DFT results

VTaGe (P4/nmm) by DFT (r2SCAN) => slope of ln(magnetic moment) vs. ln(volume) 15.8, bulk modulus (K) 195 GPa